DFT results

Task: estimate the transition-state theory on rev-vdW-DF2//r2SCAN+rVV10 (no better than guessing on published processes) result for the initial uptake of tetrakis(dimethylamido)zirconium after the inhibitor (dimethylamino)trimethylsilane (100 Pa; a full layer wherever it stays) on clean Cu(111) vs. hydroxylated m-ZrO2(-111) with 4.5 bridging OH/nm² (precursor partial pressure 10 Pa) (remark: this method missed its lab check on sticking probabilities; first steps on ideal surfaces, not a film's selectivity; this approach missed its lab check on selectivity).
Answer: log10 of the relative uptake rate on Cu(111) versus ZrO2 at 150 °C 50.2